Q: What does r²SCAN give for stannite Cu2HgGeS4 in I-42m?
A: The Ge 4p electron count per atom (filled states) is 2.2, the S 3p electron count per atom (filled states) is 4.8 and the occupied S 3p band centre relative to the VBM is -4.14 eV.

Q: What does r²SCAN give for TiPtCuIn in F-43m?
A: The Ti 3d electron count per atom (filled states) is 2.9, the barycentre of the filled part of the Ti 3d band referenced to the Fermi energy is -2.05 eV, the Pt 5d electron count per atom (filled states) is 9.0, the barycentre of the filled part of the Pt 5d band referenced to the Fermi energy is -3.93 eV, the Cu 3d electron count per atom (filled states) is 9.7 and the barycentre of the filled part of the Cu 3d band referenced to the Fermi energy is -3.15 eV.

Task: estimate the r2SCAN+rVV10 shifted to the HSE06 gap result for InAlS3 in P21/m.
Answer: refractive index n (λ → ∞) 2.42, electronic part of the relative permittivity (ε_el) 5.86, real part of the complex refractive index at 589 nm 2.55, optical birefringence (λ → ∞) 0.274, optical anisotropy Δn (589 nm) 0.325 and Abbe number V_d 14

Q: What does r2SCAN+rVV10 give for Ba3Au2Sb2 in C2/m?
A: The imaginary part of the interband dielectric function at 3 eV is 10 and the imaginary part of the interband dielectric function at 5 eV is 7.2.

Q: What does r²SCAN give for Tl2Cr2US6 in C2/m?
A: The volume per atom is 24.1 Å³ per atom.

Task: estimate the r2SCAN+U+rVV10 result for beta-Tl4CrI6.
Answer: m_e* (DOS) 3.7 m₀, CB effective density of states at 300 K 1.8e+20 cm^-3, E(next same-spin CB) − E(lowest CB) 0.00 eV, valence-band hole effective mass 10 m₀, density-of-states mass m_d* for holes 7.2 m₀ and effective DOS N_v (T = 300 K) 4.8e+20 cm^-3

Q: What does r²SCAN give for NdNi2In in Pmma?
A: The D(E_F) is 0.55 per eV per atom.

Q: What does r2SCAN+rVV10 give for Ba5SnCl5 in C2/m?
A: The orbital-resolved DOS at E_F for Ba 5d (eV⁻¹ per Ba atom) is 0.58, the orbital-resolved DOS at E_F for Sn 5s (eV⁻¹ per Sn atom) is 0.001, the orbital-resolved DOS at E_F for Sn 5p (eV⁻¹ per Sn atom) is 0.088 and the orbital-resolved DOS at E_F for Cl 3p (eV⁻¹ per Cl atom) is 0.016.